{"compound": "single Sb adatom at a close-packed step on the Mo(110) surface", "method": "r2SCAN+rVV10", "remark": "the slab's magnetism may be an artefact", "adatom energy at the step bottom relative to the terrace [eV]": -0.504}
{"compound": "isolated Ir adatom at an Ta-alloyed B-type step edge on Ir(111) (Ta in alternate edge sites)", "method": "RPBE", "remark": "the added element's arrangement is assumed", "adatom energy at the step bottom relative to the terrace [eV]": -1.067}
{"compound": "single Mo adatom at a close-packed step of fcc Co(100)", "method": "r2SCAN+rVV10", "remark": "the adatom is metastable, as it's lower once it enters or rearranges the surface", "adatom energy at the step bottom relative to the terrace [eV]": -0.872}
{"compound": "single Pt adatom at a close-packed step on the Cu(100) surface", "method": "DFT (PBEsol)", "adatom energy at the step bottom relative to the terrace [eV]": -0.549}
{"compound": "lone Ru adatom at a square-microfaceted A step on Rh(111)", "method": "DFT (PBEsol)", "remark": "functionals disagree on its spin", "adatom energy at the step bottom relative to the terrace [eV]": -1.329}
{"compound": "a single Ru adatom at an A step (with a square microfacet) of Ru(0001)", "method": "RPBE", "adatom energy at the step bottom relative to the terrace [eV]": -0.955}